DFT results

Nb2ZrC3 (Immm); r2SCAN with the coupling to phonons; Sommerfeld coefficient γ (r2SCAN, SOC-corrected where applicable) 7.46 mJ/(mol K²)
Y3SbSe2 (Immm); Eliashberg theory (on r2SCAN's linear response, with PBEsol's spin-orbit correction); Sommerfeld coefficient γ (r2SCAN, SOC-corrected where applicable) 8.93 mJ/(mol K²); anisotropic Migdal–Eliashberg critical temperature T_c (r²SCAN, SOC-corrected where applicable) 0.9 K; λ 0.48; isotropic Migdal–Eliashberg critical temperature 0.8 K; intrinsic London penetration depth from r²SCAN, with any correction for spin-orbit coupling 48 nm; ξ_clean (r²SCAN, incl. spin-orbit coupling correction, if any) 914 nm